DFT results

Compound  System  Theory  Remark  +2/0 CTL referenced to the VBM of amorphous InGaZn4O7 [eV]
interstitial O near the interface of amorphous HfO2 on amorphous InGaZn4O7  1.0 Å into the amorphous InGaZn4O7 from interface 2, bonded to 2 O at charge +2, bonded to 2 Hf + 1 Zn at charge -2  TASK  one site in one model; the glass itself may hold the carrier; the defect moves or rebonds away from this site; the same calculation in HSE06 missed its lab check  0.07